When Bi3SbTe6 [Pm] (+1.5% biaxial strain in the (001) plane) is calculated with PBE+D3(BJ), the volume is 33.6 Å³ per atom.
We ran vdW-DF-C09 on WRu [P-6m2] and found that its elastic constant C13 is 191.8 GPa, its elastic constant C33 is 628.9 GPa, its elastic constant C44 is 119.0 GPa, its Poisson's ratio (Hill average) is 0.325, its longitudinal speed of sound in a polycrystal is 5.597 km/s and its transverse speed of sound in a polycrystal is 2.848 km/s.